First-principles data

Hg₄CdSSe₄ in I4̄m2; vdW-DF-cx; calculated energy band gap 0.00 eV
Ni₂CaP₂ in I4/mmm; PET-OMat-S (machine-learned potential); formation energy from the elements -0.87 eV atom⁻¹
Li2InGaSe4 in I-4, +3% uniaxial strain along [001]; r2SCAN+D3(BJ); calculated lowest direct band-gap energy E_dir 2.423 eV
SrPtAuIn in R3m; r2SCAN-L; density of states within about 0.2 eV of the Fermi energy 0.443 states/eV per atom; average electron speed at the Fermi level 7.320 10⁵ m/s
TaYGe in P4/nmm; DFT-HSE06; elastic constant C33 202.8 GPa; elastic constant C44 70.89 GPa; Voigt-Reuss-Hill Poisson ratio ν_VRH 0.294
Ga₃AlIn₂P₆ in P1; DFT-HSE06; calculated lowest direct band-gap energy E_dir 2.321 eV
SrBaC₄ in P1̄; optB88-vdW; average electron effective mass 0.54 m0
Cu₃Y₂Si in R3̄m; HSE12s; calculated energy band gap 0.00 eV
AuCaBa₂ in P4/mmm; BEEF-vdW; formation energy from the elements -0.39 eV atom⁻¹
Ba2SiAl in R3m, on the lattice of Ba2GaAl; DFT-PBEsol; calculated energy band gap 0.00 eV
MgSc3O in Pm-3m; DFT-r2SCAN; formation energy from the elements -1.35 eV atom⁻¹
SrCa3Ag in Pm-3m; LDA+SOC (remark: doubtful); density of states within about 0.2 eV of the Fermi energy 1.207 states/eV per atom
GaHg₂AgS₄ in I4̄2m; HISS+SOC; volume 23.3 Å^3/atom
LuLaSbTe in R3m; DFT-PBEsol; Debye temperature (elastic) 220.7 K
SiGe₅N₈ in Cc; DFT-r2SCAN; ε(0) 8.8
WTiCN in Amm2; DFT-PBEsol (remark: without LO-TO splitting); highest phonon wavenumber at q = 0 (without LO–TO splitting) 758 cm-1